According to PET-OMAD-S (machine-learned potential), Pb2GeSi7 (R3m) (remark: metallic, and in good metals electrons carry most of the heat; the lattice part leaves out scattering by electrons, so may be too high) has a wavenumber of the lowest-lying optical phonon at the Brillouin zone centre (negative if imaginary) of 27.63 1/cm, an average lattice thermal conductivity at 300 K of 12.49 W/m-K, a lattice thermal conductivity perpendicular to the c axis at 300 K of 16.00 W/m-K, a lattice thermal conductivity κL along c at 300 K of 5.476 W/m-K and an isotropic average of the lattice thermal conductivity tensor at 300 K in the absence of isotopic disorder of 13.09 W/m-K.

At the r²SCAN level, GaAl₄As₄Sb (I4̄m2) shows a wavenumber of the lowest-lying optical phonon at the Brillouin zone centre (negative if imaginary) of 61.97 1/cm.

At the GGA-PBEsol level, NaBiSe₂ (R3̄m) shows a wavenumber of the lowest-lying optical phonon at the Brillouin zone centre (negative if imaginary) of 77.80 1/cm.

According to GFN1-xTB (tight binding), Pb5Se4Te (C2/m) (+1.5% uniaxial strain along [001], other dimensions held) has a wavenumber of the lowest-lying optical phonon at the Brillouin zone centre (negative if imaginary) of -64.84 1/cm.